First-principles data

ordered Sc$_{0.5}$In$_{0.5}$N in C2/m
functional: WC
remark: doubtful: it includes the strain energy of another functional's geometry
formation energy from the elements: -1.11 eV atom⁻¹

CuAgAl$_2$S$_4$ in I-4
functional: PBE
static ε$_r$: 8.6

P2Se3 in P21/c, sheet, 3 layers
functional: HSE06
computed VBM–CBM gap: 2.33 eV

ZrTi3Si3Ge in Pm, neutral Ti vacancy (site 1 of 3), 32-atom cell
functional: PBEsol
near-Fermi-level density of states (DOS, window half-width ≈ 0.4 eV): 0.474 states/eV per atom

BiSbTe$_3$ in R3m, isolated sheet, N = 2 layers
functional: HSE06
computed E$_g$^dir: 0.731 eV

ordered Hf$_{0.5}$Zr$_{0.5}$S$_2$ in C2/m, isolated sheet, N = 2 layers
functional: LDA
computed VBM–CBM gap: 0.89 eV

ordered Ga$_{0.25}$Al$_{0.75}$N in Pm
functional: PBEsol
formation energy from the elements: -1.29 eV atom⁻¹

(100) Al$_3$PAs$_2$ surface in I-4m2, 7.9 Å thick film
functional: PBEsol
E$_{vac}$ − E$_{CBM}$: 4.47 eV

Ga in Cmce, (010) surface, 7.6 Å film
functional: PBEsol
mean nearest-neighbor separation: 2.628 Å
slab thickness between the outermost nuclei: 5.558 Å
minimum nearest-neighbour distance: 2.561 Å

(11-20) GaAlB$_2$N$_4$ surface in P3m1, 5.7 Å thick film
functional: PBE0@PBE
computed E$_g$^dir: 4.052 eV

(001) WMo$_2$ surface in Cmcm, 11.1 Å thick film
functional: PBEsol
work function Φ: 4.68 eV

CoNiCu in C2/m
functional: PBE
magnetization M: 0.72 μB/atom

CrW$_3$C$_2$N$_2$ in Fmm2, at a (001) biaxial strain of -2.4%, indices referred to the ordered structure's axes
functional: PBE
near-Fermi-level density of states (DOS, window half-width ≈ 0.4 eV): 0.359 states/eV per atom

trigonal Te in P3221, neutral H interstitial, 27-atom cell
functional: PBEsol
maximum atomic displacement in the host lattice: 0.370 Å

Sr2HfSiO6 in Fm-3m
functional: HSE06@PBE
computed E$_g$^dir: 6.201 eV

Pd2LiBi in Fm-3m, (110) surface, 4.6 Å film
functional: PBE
remark: doubtful: it includes the strain energy of another functional's geometry
surface energy σ: 0.65 J/m²